First-principles data

MoCr2BiO8 (space group C2/m) / PBE+U / formation energy -1.9 eV/atom
HfZrSi2O8 (space group I-4) / SevenNet-0+D3(BJ) (machine-learned potential) / formation energy -3.2 eV/atom